Formula & System & Method & Remark & W 4f7/2 binding energy (referenced to the Fermi level, calibrated to one measured line) [eV] & E$_B$(W 4f7/2) − E$_B$(substrate W 4f7/2) [eV] & ΔBE_initial(W 4f7/2) vs. substrate peak [eV] & W 4f7/2 final-state shift vs. the substrate line [eV] \\
\hline
clean W(110) surface & surface W atom (bonded to 10 W, and to N, C and Mo of the adsorbate; 0.1 Å above the adsorbate-free surface's top heavy atom) beside reacted Mo(NMe2)4 (split into C8H22MoN4 (on W) and 2 × H (on W)), coverage 0.88 per nm² & r2SCAN ΔSCF on r2SCAN+rVV10 geometries & its lab check passed, but had no case like this; other products may be lower & 31.45 & 0.06 & 0.11 & -0.05 \\